DFT results

[rev-vdW-DF2] conversion of surface-bound WO2Cl2 and SiH3 into surface-bound WO2Cl and SiH3Cl on W(110): W–Cl distance in the transition state, breaking bond = 3.03 Å, Cl–Si distance in the transition state, forming bond = 2.19 Å, imaginary frequency of the transition state (magnitude, rigid slab) = 20 1/cm, net Bader charge of the adsorbate at the transition state = -1.96 e, zero-point energy correction to the forward activation energy = 0.00 eV